CoFe2Ni in #123, biaxially strained by +1% in the (001) plane | r2SCAN | magnetic moment per atom: 2.20 μ_B/atom
TlCrW2O8 in P-3m1 | PBE+U | magnetic moment per atom: 0.25 μ_B/atom
ZrVO4 in Pmc21 | PBEsol | magnetic moment per atom: 0.17 μ_B/atom
CoNb in #221 | PBE | magnetic moment per atom: 0.88 μ_B/atom
AgCr2Te4 in #227, biaxially strained by +1% in the (001) plane | PBEsol | magnetic moment per atom: 0.78 μ_B/atom
V2STe2 in P-6m2, spins alternating (0001) planes | TPSS | magnetic moment per atom: 0.24 μ_B/atom
CeTe3 (cerium tritelluride), 2D form, strained -2% along both in-plane axes | PBE (remark: doubtful) | magnetic moment per atom: 0.18 μ_B/atom
CoF4Ni in #14, -1.5% [010] uniaxial strain | PBEsol | magnetic moment per atom: 0.00 μ_B/atom